Simulation summary

VTi2C2 (P63/mmc) by DFT (LDA) -> D(E) averaged from about 0.2 eV below to about 0.2 eV above EF 0.491 states/eV per atom
RbNaZn3O4 (Cm) by DFT-r2SCAN (remark: doubtful) -> directional harmonic mean hole mass ⟨1/mh*⟩⁻¹ 1.310 m₀
Mg2Zr2PdAuIn2 (P-4m2) by r²SCAN+rVV10 (remark: doubtful: it includes the strain energy of another functional's geometry) -> ΔHf -0.4 eV atom⁻¹
CsNa2AsSe4 (I-42m) by DFT-PBEsol -> B0 19 GPa
sodium lanthanum titanate (P4/mmm), +1.6% strain along the [110] axis, no transverse cell relaxation by DFT-r2SCAN -> strain energy per atom 2.775 meV per atom, uniaxial stress (tension positive) 5.116 GPa
MgZn5S4Se2 (P3m1), under 2 GPa pressure by DFT-HSE06 -> theoretical minimum direct energy gap 2.823 eV, directional harmonic mean hole mass ⟨1/mh*⟩⁻¹ 0.458 m₀
LiNb13O33 (C2/m), under +2.25% shear between [100] and [010] by DFT-HSE06 -> distance from oxygen to the closest atom in its first coordination shell 1.747 Å, longest center-to-vertex distance in the O coordination polyhedron 2.235 Å
Fr2NiH4 (I4/mmm), under 1.5 GPa pressure by r²SCAN+rVV10 -> me* 0.45 m₀